D019 YMg3 (space group P63/mmc, no. 194), Mn_Mg defect, on 1 of 18 sublattice sites
functional: DFT-r2SCAN
substitution energy E_sub: 0.37 eV

TeSO4 (space group Cc), neutral Li interstitial, 24-atom cell, from the pure elements
functional: r2SCAN+rVV10
remark: doubtful: it includes the strain energy of another functional's geometry
formation energy: -1.26 eV

Co8Nb2TaTi (space group P3m1, no. 156)
functional: DFT-PBEsol
density of states within about 0.4 eV of the Fermi energy: 1.421 states/eV per atom
spin polarization near the Fermi level: -7.23 %
maximum spin magnetic moment on a single atom: 0.630 μB

AlPdAg5 (space group P1, no. 1)
functional: EAM (force field)
V/N: 16.5 Å3/atom

CsGdZnTe3 (space group Cmcm)
functional: PBE0
calculated largest gap near EF: 2.608 eV
calculated energy gap between occupied and unoccupied states: 2.608 eV
maximum spin magnetic moment on a single atom: 7.064 μB
experimental value: band gap 2.12 eV (orthorhombic, approximate)

PtCu6Zn (space group P4/mmm)
functional: DFT-HSE06
density of states within about 0.4 eV of the Fermi energy: 0.219 states/eV per atom

RuV3Zr2 (space group P63/mmc, no. 194), (10-10) slab, 4.5 Å slab
functional: DFT-r2SCAN
surface energy σ: 2.36 J m-2

PtSbSe (space group Pmn21, no. 31), (010) slab, 10.3 Å slab
functional: SCAN+rVV10
density of states within about 0.2 eV of the Fermi energy: 0.676 states/eV per atom